{"formula": "SmAgPb", "sg": "P63mc", "xc": "DFT-r2SCAN", "remark": "doubtful", "mean density of states in a window of roughly ±0.2 eV centred on E_F [states/eV per atom]": 2.092}